DFT results

HSE06 run on rutile SnO₂, complex of a vacancy on the O sublattice and Zn substituting for Sn, charge +1, spin 1/2, about Cs symmetry, nucleus: Sn with 6 O at 2.04 to 2.08 Å, 4.77 Å from the atom with the most spin, mean of 2 alike (remark: the isotropic part lacks core polarization) finished: principal ¹¹⁹Sn hyperfine coupling constant of smallest magnitude = 10.7 MHz, principal ¹¹⁹Sn hyperfine coupling constant of intermediate magnitude = 14.2 MHz, largest-magnitude ¹¹⁹Sn A-tensor principal component = 14.3 MHz
HSE06 run on m-HfO₂, complex of W substituting for Hf and Sn substituting for Hf, charge +1, spin 1/2, about C1 symmetry, nucleus: Sn with 6 O at 2.02 to 2.17 Å, part of the defect, 3.65 Å from the atom with the most spin (remark: the isotropic part lacks core polarization) finished: principal ¹¹⁹Sn hyperfine coupling constant of smallest magnitude = -78.5 MHz, principal ¹¹⁹Sn hyperfine coupling constant of intermediate magnitude = -78.9 MHz, largest-magnitude ¹¹⁹Sn A-tensor principal component = -85.8 MHz